First-principles data

CaMnO2Cl [C2/m] by r2SCAN meta-GGA → magnetic moment per atom 0.00 μ_B/atom